crystal & space group & functional & calculated band gap E_g [eV] \\
\hline
monoclinic InNa5S4 & P21 & HSE & 3.01 \\
rhombohedral NbCd2LuO6 & R3 & r2SCANh & 3.70 \\